Calculated properties

one-shot HSE06 on r2SCAN+rVV10 orbitals and geometries run on vacuum-separated HfO₂ (011) slab containing 3 cation planes and constructed from the non-centrosymmetric orthorhombic structure (space group Pca2_1), polar axis along c, clean surfaces, labeled by the as-cut polarization (remark: not checked against measurements; the film left that phase as it relaxed, and what it became depends on the search) finished: surface excess energy per unit area relative to the parent crystal, averaged over both sides = 1.410 J m⁻², energy above the bulk monoclinic (P21/c) polymorph = 1161.6 meV per cation
r2SCAN meta-GGA run on cobalt monosilicide (CoSi) (space group P2₁3), freestanding 0.55-nm-diameter nanowire oriented along the [110] direction, wire stoichiometry Co₇Si₇, 14 atoms in the 1D unit cell (remark: this method missed its lab check on elements' work functions; partly reconstructed from the ideal cut; magnetic here, unlike the bulk, perhaps spuriously; counted from a Fermi level inside its gap) finished: work function = 4.61 eV
ωB97M-V//ωB97X-D3(BJ) run on gas-phase ion-pair formation e⁻ + dmae → (CH3)2NCH2CHO⁺ + H⁻ + e⁻, parent molecule: 2-dimethylaminoethoxyl radical (remark: not checked against measurements) finished: 0 K thermochemical limit for the reaction = 7.86 eV
DFT-LDA run on polar Pca2₁ phase of ZrO₂ with 6.25 cat.% Ge, (111) film, in-plane biaxial strain +1%, a single quasi-random Zr₃₀Ge₂O₆₄ configuration (remark: not checked against measurements) finished: orientationally averaged static dielectric constant, clamped cell = 26.7, out-of-plane static relative permittivity of the film, strain-clamped = 27.4, mean high-frequency relative permittivity = 5.44, εa at fixed strain (static, long axis) = 20.8, static dielectric tensor component ε22 at constant strain = 28.9, static dielectric constant parallel to the polarization axis c at constant strain = 30.4
r2SCAN + SOC + Boltzmann transport with a constant mean free path run on Sc2Au2Sn (space group P4/mbm), r2SCAN structure (remark: not checked against measurements) finished: [ρ(B) − ρ(0)]/ρ(0) (orbital, B ⊥ J, mean of three axes, Bλ = 100 T nm) = 0.93 %, [ρ(B) − ρ(0)]/ρ(0) (orbital, B ⊥ J, mean of three axes, Bλ = 1000 T nm) = 42 %, orbital contribution to the longitudinal magnetoresistance at Bλ = 100 T nm, averaged over x, y and z = 0.44 %, orbital contribution to the longitudinal magnetoresistance at Bλ = 1000 T nm, averaged over x, y and z = 10 %
harmonic transition-state theory on optB88-vdW//rev-vdW-DF2 run on reaction SiH4* → SiH3* + H* on Ni/Si-terminated NiSi(111) precovered with 1.3 (Cp) per nm², lateral cell area: 1.54 nm² (remark: the same calculation in rev-vdW-DF2 missed its lab check on clean surfaces' barriers; an adsorbed state may be short-lived; the barrier may be too low, as DFT didn't follow the whole path) finished: log10(k1/s⁻¹), forward step, T = 200 °C = 8.6, log10(k1/s⁻¹), forward step, T = 300 °C = 8.9, log10(k1/s⁻¹), forward step, T = 400 °C = 9.2
rev-vdW-DF2 run on reaction MoO(OH)Br₂* + H* → MoOBr₂* + H₂O* on Si-terminated tetragonal MoSi₂(112) (remark: this method puts whole depositions too far uphill; the surface itself rearranges) finished: reaction energy relative to isolated adsorbed species, without coadsorbate interactions = 0.76 eV
HSE06 on r2SCAN geometries run on amorphous InZnO_x (In/Zn = 1/5), O atom (bonded to 4 Zn; 3.04 Å from the defect) at interstitial H (charge -1; as H on metal; nearest metals Zn at 1.7 Å, Zn at 1.9 Å, In at 2.5 Å, Zn at 2.6 Å and Zn at 2.7 Å) (remark: such values missed their lab check; a learned potential made the glass; usually not the lowest form at this charge; the sign means little, as η is near 1) finished: ¹⁷O quadrupolar coupling constant C_Q = 2.23 MHz
RPBE//rev-vdW-DF2 run on the reaction Mo(PhMe)2(g) + 3 NH3(g) → Mo(s) + 11/2 C2H4(g) + 3 HCN(g) (remark: this method missed its lab check, putting depositions too far uphill) finished: electronic contribution to the reaction energy = 5.73 eV, reaction free energy at 200 °C with each gas at 1 bar = 1.31 eV, reaction free energy at 300 °C with each gas at 1 bar = 0.49 eV, reaction free energy at 400 °C with each gas at 1 bar = -0.31 eV
HSE06 hybrid DFT run on O_i in a-In-Ga-Zn-O (In:Ga:Zn = 2:3:1), at a site where it rests at charge 0 as a peroxide ion, with O bonded to Ga at 1.91 Å, In at 2.13 Å, and O bonded to Zn at 2.05 Å, In at 2.25 Å, In at 2.62 Å (remark: a learned potential made the glass; not checked against measurements, and a related check on crystals missed; a single hole may be bound too weakly; one site in one model) finished: E_CBM - E(0/−1) = 0.72 eV, E_CBM - E(−1/−2) = 1.38 eV, E(0/−1) - E_VBM = 1.80 eV, E(−1/−2) - E_VBM = 1.14 eV
r2SCAN+rVV10 run on clean monoclinic ZrO₂(1̄11) surface, Hf atom (bonded to 4 Cl, and to 2 O of the surface) of intact adsorbed HfCl4, adsorbed at an areal density of 0.75/nm² (remark: partly dissociated, with a bond stretched by over 18%) finished: minimum bond distance r_min(Hf–Cl) = 2.34 Å, max. Hf-Cl bond distance = 2.74 Å, smallest r(Hf–O) to a substrate atom = 1.99 Å, d_max(Hf–O) to the surface = 2.10 Å, height h above the top non-H atom of the adsorbate-free slab = 1.3 Å
HISS run on self-trapped holes (a peroxide at charge +2) in amorphous Ga-Zn oxide (Ga:Zn = 1:2), on atoms within a few Å of an O site at the top of the valence band, originally bonded to Zn at 1.89 Å, Zn at 1.94 Å, Zn at 1.96 Å, Zn at 1.97 Å (remark: a learned potential made the glass; not checked against measurements, and a related check on crystals missed; one site in one model) finished: E_CBM - E(+2/0) = 2.90 eV, E(+2/0) - E_VBM = 0.76 eV